With rev-vdW-DF2, we obtain for Rh(acac)3 adsorbed on Rh(100) (acac: acetylacetonate) a ΔZPE of adsorption of -0.12 eV, a q_Bader(ads) of -0.54 e, a work function change upon adsorption at one adsorbate per 1.82 nm² of -1.30 eV and a top harmonic vibrational frequency of the adsorbed species of 3113 1/cm.